Simulation summary

Q: What does r²SCAN on PBEsol geometries give for randomly distributed In_Rh substitutional defects in cubic Rh (space group No. 225) (2.9 for every 100 atomic sites of the perfect crystal)?
A: The density of states at the Fermi level is 1.2 states/(eV atom).

Q: What does PBE0-D3(BJ)/SMD//B3LYP-D4 with no outer waters give for the aqueous conversion of [WO2(H3SiO4)2(OH)]⁻ (distorted trigonal bipyramidal, singlet, ligand bound by 2 O, protonated at O ×6) to [WO2(H3SiO4)2(OH)(H2O)]⁻ (octahedral, singlet, ligand bound by 2 O, protonated at O ×6) (balanced by liquid water; ligand, in any protonation state: silicate) (remark: not checked against measurements)?
A: The standard Gibbs energy change at 25 °C is 16.7 kJ/mol.

Q: What does r²SCAN+rVV10 give for the reaction Si-H* + CoCp2 → Si-C5H5* + CoH(C5H5) (ligand's swap with surface hydrogen) on Si(100)-(2×1), with one H on each dimer atom (1.18 nm² cell)?
A: The length of the new Si-C bond in the product is 1.94 Å.

Task: estimate the DFT (PBEsol) result for a single Pd adatom at an A step (with a square microfacet) of Zn(0001) (remark: the same calculation in r2SCAN+rVV10 missed its lab check on metal adatoms; the adatom is metastable, as it's lower once it enters or rearranges the surface).
Answer: adsorption energy at the step's foot, from the free atom (negative if bound) -4.591 eV

Q: What does r2SCAN meta-GGA give for the fluorine–vacancy complex (F_O–v_Hf) in zircon-type HfSiO4 (charge -1, C1 symmetry, local vibrational mode: the 2nd highest of 3 found about its light atoms, mainly a stretch of Si-O, in a phonon gap)?
A: The share of the mode's kinetic energy (on the defect's O) is 0.60, the share of the mode's kinetic energy (on a Si 1.71 Å from the defect's O) is 0.26, the share of the mode's kinetic energy (on an O 1.49 Å from the defect's O) is 0.06 and the angle of the motion from the c axis (for the defect's O) is 56 degrees.

Task: estimate the r2SCAN meta-GGA result for a silicon vacancy near the interface between SiO2 and Si(001) in model 3 (0.5 Å into Si from interface 1, 4-fold Si-coordinated site) (remark: one site in one model; one charge is only metastable; includes a wider rearrangement of the stack; the same calculation in HSE06 missed its lab check).
Answer: transition level above valence band of Si (0/-1) 1.55 eV

Task: estimate the HSE06 hybrid DFT result for a neighbouring Fe_W + O_Se defect pair in a free-standing 2H-WSe2 monolayer (remark: such sites, shapes and spins missed their lab check).
Answer: distance from the O atom to its nearest neighbour, W (charge 0) 2.01 Å, Bader charge of the O atom (charge 0) -1.17 e, distance from the Fe atom to its nearest neighbour, O (charge -1) 2.10 Å, Bader charge of the Fe atom (charge -1) 1.13 e, distance from the O atom to its nearest neighbour, W (charge -1) 2.00 Å and Bader charge of the O atom (charge -1) -1.17 e

Q: What does HSE06 hybrid DFT give for Li on Hf's site in HfO2 (space group Pca21) (remark: the carriers may be the host's own; a charge may not be stable; the host's gap may be too narrow)?
A: The transition level above valence band (+3/+1) is 0.70 eV and the transition level below conduction band (+3/+1) is 5.40 eV.